{"formula": "CSi₇", "sg": "P1", "case": "Si_C (q = 0), 32-atom supercell at -0.75% equibiaxial strain in (001) of the ordered lattice, carbon-rich environment", "xc": "PET-OMat-S (machine-learned potential)", "formation energy [eV]": -0.8}
{"formula": "KBi₂", "sg": "I4₁/amd", "case": "at a (001) biaxial strain of +3.6%", "xc": "RPBE", "density of states within about 0.4 eV of the Fermi energy [states/eV per atom]": 0.464}
{"formula": "LiH", "sg": "Fm-3m", "xc": "PBEsol", "unit-cell edge length a [Å]": 3.984, "measured": "a = 4.093 Å (rock-salt)"}
{"formula": "ordered K₁.₅Na₀.₅TeO₃", "sg": "P-3", "xc": "PBEsol", "volume per atom [A^3/atom]": 18}
{"formula": "ordered Cd₀.₇₅Zn₀.₂₅Se₀.₂₅S₀.₂₅Te₀.₅", "sg": "Cm", "xc": "PBEsol", "isotropic aggregate VP [km/s]": 3.610, "polycrystalline transverse sound velocity [km/s]": 1.741, "elastic Debye temperature θD [K]": 190.8}
{"formula": "Sr2InPO6", "sg": "Fm-3m", "case": "(110) surface, 10.9 Å film", "xc": "PBEsol", "conduction band minimum below the vacuum level [eV]": 5.0}
{"formula": "TiAl₄", "sg": "Immm", "case": "(0 0 1) slab, 7.0 Å thick film", "xc": "EAM (force field)", "surface energy γ [J/m2]": 0.9}
{"formula": "MgSc₂Ga₂", "sg": "P4/mbm", "case": "(1 0 0) slab, 7.2 Å thick film", "xc": "r²SCAN+rVV10", "vacuum work function [eV]": 3.7}